First-principles data

Compound  Space group  Case  Functional  Remark  Result
gas-phase abstraction Rh(MeCp)(chd) + NH2 → Rh(cyclo[C(CH2)CHCHCHCH])(chd) + NH3  -  chd: 1,3-cyclohexadiene  r2SCAN-D4//ωB97X-D3(BJ)  the same calculation in ωB97M-V missed its lab check on activation energies  Δ‡H at 298 K (doublet PES, referenced to separated reactants) -2.0 kJ mol⁻¹
V_Si near the HfSiO4/Si(001) interface  -  in Si, 1.8 Å from interface 1 (upper Si(001) face in contact with HfSiO4), site coordinated by 4 Si  HSE  one site in one model; the defect moves or rebonds away from this site; includes a wider rearrangement of the stack; not converged with the cell's size; this method missed its lab check; includes rebonding  mass-weighted structural difference between the equilibrium geometries in charge states 0 and -2 20.1 amu^½ Å
rutile GeO2  P42/mnm  Y on Ge's site, charge 0, spin 1/2, about Cs symmetry, nucleus: Ge with 6 O at 1.79 to 1.93 Å, 1.93 Å from the atom with the most spin  HSE  the isotropic part lacks core polarization  smallest-magnitude principal value of the ⁷³Ge hyperfine tensor 6.77 MHz; ⁷³Ge A-tensor principal component (second largest in magnitude) 7.21 MHz; germanium-73 hyperfine interaction along the principal axis of strongest coupling 7.66 MHz
HfZrO4 (HZO)  Pc, monoclinic  pair made of a titanium-on-hafnium substitution and a fluorine-on-oxygen substitution, alloy with ordered site occupancies, energetically preferred defect structure taken separately for each charge  HSE  the supercell may bias an open shell's anisotropy; not checked against measurements  shift of the defect formation energy on -1.5% hydrostatic volume change, q = -1, Fermi level pinned at the valence band maximum 51 meV; shift of the defect formation energy on +1.5% hydrostatic volume change, q = -1, Fermi level pinned at the valence band maximum -47 meV; strain-induced shift in formation energy under -2% in-plane biaxial strain on (001), q = -1, E_F = E_VBM 2 meV; strain-induced shift in formation energy under +2% in-plane biaxial strain on (001), q = -1, E_F = E_VBM -37 meV; change in defect formation energy at -1% strain under uniaxial stress along [100], charge state -1, Fermi level at the VBM -22 meV; change in defect formation energy at +1% strain under uniaxial stress along [100], charge state -1, Fermi level at the VBM 18 meV